Calculated properties

Formula, Symmetry, System, Theory, Remark, Calculated band gap [eV]
P₂Sc₃Sn, P6₃/mmc, -, hybrid DFT (HSE06), -, 0.00
Ag₃Cu₅, P2/m, "(001) biaxial strain, ε = +3%", DFT-PBEsol, -, 0.00
SnPt3S4Se4, P3m1, at 1 GPa, HSE06+D3(BJ), -, 0.20
Mn3Ir4Ga, Pmmm, -1.6% biaxial strain in the (001) plane, DFT-PBEsol, doubtful, 0.00